DFT results

According to HSE12, Hf$_{2}$Ru$_{6}$B (space group No. 225) has a volume per atom of 14 Å^3/atom.
At the AM05 level, Na$_{2}$HgSiS$_{4}$ (space group No. 121) shows a volume per atom of 24 Å^3/atom.
At the DFT-PBEsol level, ordered AlAs$_{0.25}$Sb$_{0.75}$ (space group No. 156) (uniaxially strained by -1.5% along [0001]) (remark: without LO-TO splitting) shows a top zone-centre optical mode of 357 1/cm.
According to v2-sregTM, CaNi$_{4}$O$_{8}$ (space group No. 166) has an electronic density of states near the Fermi level (within about 0.4 eV) of 0.426 states/eV per atom, a spin polarization P close to the Fermi level of 26.18 % and a maximum atom-resolved spin moment of 1.538 Bohr magnetons.